Calculated properties

Si-I, interstitial gold atom, charge 0, spin 1/2, about Td symmetry, nucleus: Si with 4 Si at 2.34 to 2.44 Å and 1 Au at 2.49 Å, 2.49 Å from the atom with the most spin, mean of 4 alike by DFT-HSE06 (remark: this charge is never the stable one; probably depends on the cell's size; the isotropic part lacks core polarization) → isotropic ²⁹Si hyperfine coupling a -49.4 MHz, axial ²⁹Si hyperfine coupling b (A∥ = a + 2b) 0.81 MHz